- CsPrSiTe4 (No. 11): r2SCAN+rVV10 Si–Te nearest-neighbor distance 2.49 Å, Pr–Te nearest-neighbor distance 3.20 Å, Cs–Te nearest-neighbor distance 3.72 Å
- AgSnAsTe3 (No. 11): r2SCAN+rVV10 As–Te nearest-neighbor distance 2.65 Å, Ag–Te nearest-neighbor distance 2.77 Å, Sn–Te nearest-neighbor distance 3.07 Å
- CaPt2Si (No. 62): r²SCAN Pt–Si nearest-neighbor distance 2.46 Å, Ca–Pt nearest-neighbor distance 2.93 Å
- LuNi2Si2 (No. 139): r²SCAN Ni–Si nearest-neighbor distance 2.27 Å, Lu–Si nearest-neighbor distance 2.99 Å
- Ti8V2Fe (No. 12): r²SCAN Ti–Fe nearest-neighbor distance 2.39 Å, Ti–V nearest-neighbor distance 2.63 Å
- KTl2TcI8 (No. 10): r2SCAN+rVV10 Tc–I nearest-neighbor distance 2.72 Å, Tl–I nearest-neighbor distance 3.20 Å, K–I nearest-neighbor distance 3.50 Å
- Sr3B2N4 (No. 71): r²SCAN B–N nearest-neighbor distance 1.34 Å, Sr–N nearest-neighbor distance 2.65 Å, Sr–B nearest-neighbor distance 2.68 Å
- NbPd4Au (No. 12): r²SCAN closest Pd–Pd contact distance 2.75 Å, Nb–Pd nearest-neighbor distance 2.78 Å, Pd–Au nearest-neighbor distance 2.79 Å
- Fe5Co6Ir (No. 65): r²SCAN Fe–Co nearest-neighbor distance 2.44 Å, Co–Ir nearest-neighbor distance 2.52 Å
- CeGa (Cmcm): r²SCAN closest Ga–Ga contact distance 2.59 Å, Ce–Ga nearest-neighbor distance 3.17 Å
- Y2Ag5F12 (C2/m): r²SCAN Ag–F nearest-neighbor distance 2.13 Å, Y–F nearest-neighbor distance 2.14 Å
- W6Mn7 (R-3m): r²SCAN closest Mn–Mn contact distance 2.35 Å, closest W–W contact distance 2.53 Å, W–Mn nearest-neighbor distance 2.67 Å
- Ba2BeSb2 (No. 72): r2SCAN+rVV10 Be–Sb nearest-neighbor distance 2.62 Å, Ba–Be nearest-neighbor distance 3.33 Å
- Ra2Cu(OH)6 (No. 14): r²SCAN O–H nearest-neighbor distance 0.97 Å, Cu–O nearest-neighbor distance 1.95 Å, Ra–O nearest-neighbor distance 2.74 Å
- Ca3Pt2Zn3 (No. 62): r²SCAN Pt–Zn nearest-neighbor distance 2.53 Å, Ca–Zn nearest-neighbor distance 2.96 Å, Ca–Pt nearest-neighbor distance 3.02 Å
- Li2Cd2O3 (No. 12): r²SCAN Li–O nearest-neighbor distance 1.90 Å, Cd–O nearest-neighbor distance 2.25 Å
- MnNi3Al4 (No. 47): r²SCAN Ni–Al nearest-neighbor distance 2.45 Å, Mn–Al nearest-neighbor distance 2.51 Å
- C16H36I8N4O4Pb3 (No. 2): r2SCAN+rVV10 Pb–I nearest-neighbor distance 3.14 Å
- TaCrB4 (P6/mmm): r²SCAN closest B–B contact distance 1.76 Å, Cr–B nearest-neighbor distance 2.33 Å, Ta–B nearest-neighbor distance 2.43 Å
- ordered Ta0.8Nb0.2Mn (No. 123): r²SCAN Nb–Mn nearest-neighbor distance 2.64 Å, Ta–Mn nearest-neighbor distance 2.64 Å
- C8H10N2 (No. 14): r2SCAN+rVV10 C–H nearest-neighbor distance 1.09 Å, C–N nearest-neighbor distance 1.16 Å
- Y2Hf3Si4 (No. 14): r²SCAN closest Si–Si contact distance 2.53 Å, Hf–Si nearest-neighbor distance 2.68 Å, Y–Si nearest-neighbor distance 2.88 Å
- Ca6Ag2In (Immm): r²SCAN closest Ag–Ag contact distance 2.83 Å, Ca–Ag nearest-neighbor distance 3.03 Å, Ca–In nearest-neighbor distance 3.35 Å
- TaAl12 (No. 204): r²SCAN Ta–Al nearest-neighbor distance 2.75 Å